{"compound": "amorphous InGaZnO4 generated with a cooling rate of 270 K/ps", "system": "Ga atom (bonded to 4 O; 3.08 Å from the defect) at interstitial H (charge +1; as a hydroxyl; nearest metals Zn at 2.3 Å, In at 2.5 Å, Zn at 2.8 Å, In at 2.9 Å and Zn at 3.1 Å)", "method": "DFT (r2SCAN)", "remark": "not checked against measurements; a learned potential made the glass; without the cell's charged background, about 0.2 eV higher per unit of positive charge; with the core hole its sign may differ", "initial-state Ga 1s core-level shift (CLS) from the mean Ga binding energy in the defect-free film [eV]": -0.07, "Ga 1s binding energy shift in the initial-state approximation, relative to the same atom without the defect [eV]": 0.12}